Simulation summary

amorphous indium gallium oxide with an atomic In:Ga ratio of 3:1, 13 non-hydroxyl O atoms (those within 4 Å of the defect) at interstitial H (charge +1; as a hydroxyl; nearest metals In at 2.4 Å, In at 2.6 Å, Ga at 2.8 Å, In at 2.8 Å and In at 3.0 Å) by DFT (r2SCAN) (remark: not checked against measurements; a learned potential made the glass; includes a lasting rearrangement of the glass; without the cell's charged background, about 0.2 eV higher per unit of positive charge) → average defect-induced change in the initial-state O 1s binding energy of the same atoms -0.03 eV
amorphous indium zinc oxide with an atomic In:Zn ratio of 5:1, 13 O atoms (those within 4 Å of the defect) at an O vacancy (charge 0; the missing O was bonded to 2 In and 1 Zn; nearest metals In at 1.2 Å, In at 2.1 Å, Zn at 2.2 Å, Zn at 3.1 Å and In at 3.4 Å) by DFT (r2SCAN) (remark: not checked against measurements; a learned potential made the glass) → average defect-induced change in the initial-state O 1s binding energy of the same atoms 0.11 eV